Simulation summary

Calculations on PdNiGeSi (Pm, #6) with PBE yield a density of 7.665 g/cm³, a mean distance to the nearest neighbour of 2.380 Å, a lattice constant a of 5.509 Å, a lattice constant b of 3.451 Å, a lattice constant c of 6.057 Å and a β of the conventional cell of 90.04 °.